Computed values

| Formula | Space group | Case | Functional | Remark | Result |
|---|---|---|---|---|---|
| Mg+Si co-substituted rocksalt GaN (cation-site fractions: 8.33% Mg, 8.33% Si) | - | fully relaxed Ga₄₀Mg₄Si₄N₄₈ supercell, one special quasi-random structure | r²SCAN+rVV10 | - | average volume per cation 18.43 Å^3 |
| gaseous CFCl3 | - | name: trichlorofluoromethane | r²SCAN-D4//ωB97X-D3(BJ) | not checked against measurements | IP_ad (cation is a complex of weakly interacting fragments) 11.06 eV; adiabatic electron affinity with substantial bond lengthening in the anion 1.13 eV; anion VDE (highly stretched anion) 2.86 eV |
| a 4-atom Mo cluster on Si(111), with one CH3 on each top Si atom | - | lowest form found, unreacted with the surface | DFT (PBEsol) | the same calculation in r2SCAN+rVV10 missed its lab check; an atom lies within the surface; includes the cost of raising sunken adatoms to the surface; rests on an intact structure that is metastable against reacting with the surface | average adatom–adatom binding energy per atom of the cluster, isolated-adatom reference (positive = attractive) -0.15 eV; energy to remove one atom from the cluster as an isolated adatom 1.24 eV |
| MgCu2-type Al₂Lu | - | at the r2SCAN equilibrium geometry | r²SCAN + Boltzmann transport with a constant mean free path | this method missed its lab check | ordinary RH at 295 K (low-field limit, negative if electron-like) 2.93 ×10⁻¹⁰ m³/C |
| gaseous W(NtBu)(NMe2) | - | name: (tert-butylimido)(dimethylamido)tungsten | ωB97M-V without VV10//ωB97X-D3(BJ) | not checked against measurements; a ground state's spin is unsure | mean static electronic polarizability ⟨α⟩ 22.0 Å^3 |
| c-boron nitride | - | Mo_B defect, charge state +1, 2 unpaired electrons | DFT (PBEsol) | from a small supercell, whose images affect the defect strongly | direction-independent on-site spring constant k of molybdenum 35.3 eV/Å² |
| atomic I adsorbed on Mo/Si-terminated tetragonal MoSi2(110) | - | - | r²SCAN+rVV10//rev-vdW-DF2 | the same calculation in rev-vdW-DF2 missed its lab check on binding energies | harmonic-oscillator adsorption free energy at 10 Pa, 200 °C -1.91 eV; harmonic-oscillator adsorption free energy at 10 Pa, 300 °C -1.71 eV; harmonic-oscillator adsorption free energy at 10 Pa, 400 °C -1.51 eV |
| SiHF₃(ads) on CoSi₂(111) with Si termination | - | - | rev-vdW-DF2 | this method missed its lab check | adsorption energy, with more negative values meaning stronger binding -0.20 eV; energy of formation from HF(g), SiH₄(g) and H₂(g) -4.11 eV |
| amorphous Ga₂O₃ | - | Ga atom (bonded to 5 O; 2.41 Å from the defect) at interstitial H (charge -1; as a hydroxyl; nearest metals Ga at 2.4 Å, Ga at 2.4 Å, Ga at 2.8 Å, Ga at 3.0 Å and Ga at 3.3 Å) | DFT (r2SCAN) | such values missed their lab check; a learned potential made the glass; metals trap two of the electrons, and in HSE06 such forms are almost never as stable as charge +1; includes a lasting rearrangement of the glass | nuclear quadrupole coupling constant C_Q of ⁷¹Ga 20.1 MHz; quadrupole asymmetry parameter η 0.45 |
| amorphous In-Ga oxide (In:Ga = 1:1) | - | O atom (bonded to 3 In and 1 Ga; 3.12 Å from the defect) at interstitial H (charge +1; as a hydroxyl; nearest metals In at 2.6 Å, In at 2.7 Å, In at 2.7 Å, In at 3.0 Å and Ga at 3.0 Å) | DFT (r2SCAN) | such values missed their lab check; a learned potential made the glass; includes a lasting rearrangement of the glass | electric quadrupole coupling constant C_Q of the O-17 nucleus -1.94 MHz; quadrupole asymmetry parameter η 0.62 |
| RuSi | Pm-3m | in tension along [100], other stresses relaxed | DFT (r2SCAN) | past the first instability in r2SCAN | energy relative to the unstrained structure at 8.8% tensile strain 111.5 meV/atom; energy relative to the unstrained structure at 10% tensile strain 138.4 meV/atom; energy relative to the unstrained structure at 10.9% tensile strain 158.5 meV/atom; energy relative to the unstrained structure at 12.5% tensile strain 192.4 meV/atom; energy relative to the unstrained structure at 15% tensile strain 243.3 meV/atom |
| Pb2ZrTiO6 | R3m | Hf on Pb's site, on the 3a site with 9 O neighbours at a mean 2.77 Å | r²SCAN with HSE06 band edges + a polaron self-interaction correction | a lower state may be missing | ZPL (h⁺ capture at q = +1) 3.17 eV; relaxation energy for hole capture in charge state +1 0.83 eV; mean phonon energy of the q → q + 1 hole-capture transition with q = +1 74 meV; Huang–Rhys factor S (lower bound, hole capture, q = +1) 11.1; classical hole capture barrier from the configuration coordinate diagram (initial charge +1) 1.66 eV; PL FWHM (300 K, hole capture, initial charge +1) 0.62 eV |
| a-In-Ga-O (cation ratio In:Ga = 1:5) | - | Ga atom (neighbours O at 1.84, 1.86, 1.88 and 1.97 Å; nearest metal Ga at 2.74 Å; 4.12 Å from the defect) at an O vacancy (charge +1; the missing O was bonded to 1 In and 2 Ga; nearest metals Ga at 1.8 Å, In at 2.0 Å, Ga at 2.5 Å, Ga at 3.4 Å and Ga at 3.5 Å) | HSE06 on r²SCAN geometries | not checked against measurements; a learned potential made the glass; this method's Ga and In couplings were 30 to 70% too small in two measured radicals; the isotropic part lacks core polarization | isotropic hyperfine coupling a_iso of gallium-69 139 MHz; ⁶⁹Ga principal hyperfine coupling (smallest in magnitude) 136 MHz; ⁶⁹Ga hyperfine tensor eigenvalue of second-largest magnitude 136 MHz; gallium-69 principal hyperfine parameter A of largest magnitude 147 MHz |
| amorphous InGaZnO₄ generated with a cooling rate of 3 K/ps | - | O atom (neighbours Zn at 1.90 Å (which has 5 O), Zn at 2.00 Å (4 O), In at 2.13 Å (5 O); 2.42 Å from the defect) at an O vacancy holding one H (charge -1; as H on metal; the missing O was bonded to 2 Ga and 1 Zn; nearest metals Zn at 1.4 Å, Ga at 1.4 Å, Ga at 2.0 Å, Zn at 3.4 Å and Zn at 3.7 Å) | DFT (r2SCAN) | not checked against measurements; a learned potential made the glass; it may ionize in a larger cell; metals trap two of the electrons, and in HSE06 such forms are almost never as stable as charge +1; without the cell's charged background, about 0.2 eV higher per unit of positive charge; with the core hole its sign may differ | O 1s binding energy shift in the initial-state approximation, relative to the O mean in the pristine film -0.90 eV; defect-induced initial-state shift in the O 1s binding energy of the same atom -0.55 eV |
| W2 cluster adsorbed on monolayer MoTe₂ | - | lowest-energy isomer identified, without surface reaction | DFT (PBEsol) | the same calculation in r2SCAN+rVV10 missed its lab check; rests on an intact structure that is metastable against reacting with the surface | ΔE per atom relative to bulk metal 5.38 eV; Eb/n relative to isolated gas-phase atoms (positive = bound) 3.76 eV |
| interstitial hydrogen close to the interface between pseudomorphic Al₀.₂₅Ga₀.₇₅N and GaN(0001) | - | 2.7 Å into the GaN from interface 1, the Ga face, (0001), of GaN against Al0.25Ga0.75N, bonded to 1 Ga + 1 N at charge +1, bonded to 3 Ga at charge -1 | hybrid DFT (HSE06) | one site in one model; a metastable level; this method missed its lab check | thermodynamic charge-state transition energy (0/-1) from the valence band top of GaN 2.02 eV; trap level (0/-1) below EC of GaN 1.19 eV; thermodynamic charge-state transition energy (0/-1) from the valence band top of Al₀.₂₅Ga₀.₇₅N 2.26 eV; trap level (0/-1) below EC of Al₀.₂₅Ga₀.₇₅N 1.46 eV |
| the reaction CH2CNHC* → CH2CNC* + H* on Rh(111) | - | - | harmonic transition-state theory on rev-vdW-DF2 | this method missed its lab check on barriers | base-10 logarithm of the forward reaction rate constant in s⁻¹ at 200 °C 1.0; base-10 logarithm of the forward reaction rate constant in s⁻¹ at 300 °C 3.1; base-10 logarithm of the forward reaction rate constant in s⁻¹ at 400 °C 4.6; log10(k_rev/s⁻¹) at 300 °C, per site at unit coverages 1.7 |
| Zn-doped m-ZrO₂ (P21/c), 3.12 cat% Zn, with 1.56% compensating O vacancies | - | fully relaxed Zr₃₁ZnO₆₃ supercell, one special quasi-random structure | DFT-LDA | - | mean strain-clamped static permittivity, electronic plus ionic 19.3; smallest eigenvalue of the static εr tensor at zero strain change 16.0; intermediate principal low-frequency dielectric constant at constant strain, ionic plus electronic 20.2; largest eigenvalue of the static dielectric tensor at fixed strain 21.8 |
| gaseous SiH3Ph⁺ | - | doublet, cation of: phenylsilane | ωB97X-D3(BJ) | - | zero point energy (ZPE) 3.104 eV |
| gas-phase dissociation Nb(NtBu)(OH)2 → Nb(OH)2 + NtBu | - | - | B2GP-PLYP-D3(BJ)//ωB97X-D3(BJ) | not checked against measurements | ΔE_diss(0 K) 5.44 eV |
| Zn(C₂H₅)(hfac)* on Cu(111) | - | hfac: hexafluoroacetylacetonate | detailed balance with unit sticking on optB88-vdW//rev-vdW-DF2 | the same calculation in rev-vdW-DF2 missed its lab check on binding energies | common logarithm of the desorption rate coefficient k_des in s⁻¹ at 200 °C 3.7; common logarithm of the desorption rate coefficient k_des in s⁻¹ at 300 °C 6.1; common logarithm of the desorption rate coefficient k_des in s⁻¹ at 400 °C 7.8 |
| Cl adatom on a bare Ta(110) slab | - | at an adsorbate coverage of 0.81 per square nanometre | r²SCAN+rVV10 | - | minimum Cl-Ta distance between adsorbate Cl and surface Ta 2.52 Å |
| fluorinated wurtzite ZnO(10-10), with 11.9 F per nm² | - | surface Zn atom (bonded to 3 F and O, and to Cl of the adsorbate; 1.4 Å below the adsorbate-free surface's top heavy atom; Zn-F 1.93 to 2.13 Å, Zn-O 2.05 Å, Zn-adsorbate Cl 2.30 Å) beside reacted HfCl4 (split into Cl3Hf (on F, O and Zn) and Cl (on Zn)), surface concentration Γ = 0.75 nm⁻² | r²SCAN ΔSCF on r²SCAN+rVV10 geometries | its lab check passed, but had no case like this; the surface is metastable, as it has a lower form; its calibration, in a metal, may not carry over; other products may be lower | Zn 2p3/2 core-electron binding energy (CEBE) from the adsorbate-free substrate's vacuum level on a scale anchored to one measured line 1028.98 eV |
| Σ43 (335)[1-10] symmetric tilt grain boundary in CsCl-type IrAl | - | - | PBEsol + Landauer transport | the same calculation in r2SCAN missed its lab check on pure metals' clean boundaries; may not be converged | specific resistance (resistance × area) 3.42 fΩ m²; mean reflection coefficient for electrons 52.7 %; ballistic Landauer conductance per unit area 0.1543 ×10¹⁵ S/m² |